First-principles data

Nb2CuLaO7Br(001) slab in P4/mmm, terminated by half a layer of CuBr over O, from the bulk band edges by r2SCAN -> electron affinity χ 6.4 eV
LiInP2O7 in P21, (100) surface, ending in O over O, from the bulk band edges by HSE06 -> electron affinity χ 2.6 eV
SrSnSiS4 in P21/m, (011) surface, ending in SnS2 over SrS, from the bulk band edges by HSE06 -> electron affinity χ 3.3 eV
RuMgO4(010) slab in P2/c, terminated by 4 O over 2 Ru, from the bulk band edges by r2SCAN -> electron affinity χ 6.2 eV
Cs2TaCl6 in Fm-3m, (111) surface, ending in Cs over 3 Cl, from the bulk band edges by r2SCAN+rVV10 -> electron affinity χ 3.5 eV
NiCs3F7(110) slab in P4/mbm, terminated by half a layer of Cs2F2 over Cs, from the bulk band edges by HSE06 -> electron affinity χ 4.2 eV
La2SnO2S3 in Pnma, (011) surface, ending in La over S, from the bulk band edges by HSE06 -> electron affinity χ 2.7 eV
Nb2Ba2O7(130) slab in Cmc21, terminated by O over O and Ba, from the bulk band edges by HSE06 -> electron affinity χ 2.3 eV
stannite HgCu2SiTe4(001) slab in I-42m, terminated by half a layer of Cu over 2 Te, from the bulk band edges by r2SCAN+rVV10 -> electron affinity χ 4.2 eV
CrMoF6 in R-3, (10-14) surface, ending in F over F and CrMoF2, from the bulk band edges by r2SCAN+U -> electron affinity χ 4.1 eV
ordered Hg0.25Zn0.75S(100) slab in Pmn21, terminated by S over 2 Zn, from the bulk band edges by HSE06 -> electron affinity χ 4.2 eV
In3Rb2(101) slab in I4/mmm, terminated by Rb over In, from the bulk band edges by HSE06 -> electron affinity χ 1.8 eV
zircon-type VLuO4(100) slab in I41/amd, terminated by O over LuVO2, from the bulk band edges by r2SCAN -> electron affinity χ 4.8 eV
β-Mo2HfO8(001) slab, terminated by O over O and O, from the bulk band edges by HSE06 -> electron affinity χ 4.8 eV
Ca4GeN4 in P21/c, (001) surface, ending in Ca over N, from the bulk band edges by r2SCAN -> electron affinity χ 0.4 eV
Ba3Er2Cu2PtO10 in C2/m, (11-1) surface, ending in O over BaCu, from the bulk band edges by r2SCAN (remark: 4f levels left out) -> electron affinity χ 2.7 eV
RhF3(01-12) slab in R-3c, terminated by half a layer of F over F and Rh, from the bulk band edges by HSE06 -> electron affinity χ 6.5 eV
VO3(001) slab in C2/m, terminated by 2 O over 2 V, from the bulk band edges by r2SCAN+rVV10 -> electron affinity χ 7.2 eV
Zn3Se2S in Cc, (13-3) surface, ending in Zn3Se2S over Zn3Se2S, from the bulk band edges by r2SCAN -> electron affinity χ 4.0 eV
GaSr2BaO4F(101) slab in I4/mcm, terminated by half a layer of O2F over Sr, from the bulk band edges by HSE06 -> electron affinity χ 0.5 eV
spinel Rh2MnO4(100) slab, terminated by half a layer of Mn over 2 O, from the bulk band edges by r2SCAN+U -> electron affinity χ 3.2 eV
Sr3CaCu4O8 in Pmmm, (010) surface, ending in Sr3CaO4 over Cu4O4, from the bulk band edges by HSE06 -> electron affinity χ 1.8 eV
CuBSeS in Cc, (010) surface, ending in Se over Cu, from the bulk band edges by r2SCAN -> electron affinity χ 3.4 eV
InZn2AgTe4(001) slab in I-42m, terminated by half a layer of Zn over 2 Te, from the bulk band edges by HSE06 -> electron affinity χ 3.8 eV